Calculated properties

According to optB88-vdW, Ba2GaAl (R3m) (remark: doubtful) has an average Fermi velocity of 2.518 10⁵ m/s.
According to PBEsol, NiAs-type TiS ((10-10)-plane biaxial strain: -0.8%) has an average Fermi velocity of 2.815 10⁵ m/s, an E_strain of 1.615 meV/atom and a mean biaxial stress (tension positive) of -2.333 GPa.
At the optB88-vdW level, ScZrInGa (P4mm) (remark: doubtful) shows an average Fermi velocity of 2.490 10⁵ m/s.
According to HSE06, Sc2AuIn (P4/mmm) (at 1 GPa) (remark: doubtful) has an average Fermi velocity of 6.152 10⁵ m/s.
At the LDA level, AuCu2Ag (Pmmm) shows an average Fermi velocity of 10.20 10⁵ m/s.
At the MS0 level, TaNbPd2 (P4/mmm) (remark: doubtful) shows an average Fermi velocity of 4.911 10⁵ m/s.
According to PBEsol, W3Mn (Fm-3m) (remark: doubtful) has an average Fermi velocity of 3.162 10⁵ m/s.
At the optB88-vdW level, SrYGa2 (Amm2) shows an average Fermi velocity of 2.506 10⁵ m/s.
According to HSE12s, MgMoRh2 (P4/mmm) (remark: doubtful) has an average Fermi velocity of 7.018 10⁵ m/s.
At the HSE06 level, HfAuZnIn (F-43m) (remark: doubtful) shows an average Fermi velocity of 5.362 10⁵ m/s.
At the AM05 level, CdCuZn2 (P4/mmm) (cell parameters taken from AgCuZn2) (remark: doubtful) shows an average Fermi velocity of 14.34 10⁵ m/s.
According to PBEsol, LaRu (Pm-3m) (remark: doubtful) has an average Fermi velocity of 5.736 10⁵ m/s.